First-principles data

| Formula | Symmetry | Method | Remark | ΔE_mix vs. C2/m FePd4Pt4 and C2/m FePd4Co4 [meV per atom] |
|---|---|---|---|---|
| FePd4Co2Pt2 | C2/m | r²SCAN | doubtful: it includes the strain energy of another functional's geometry | -11.97 |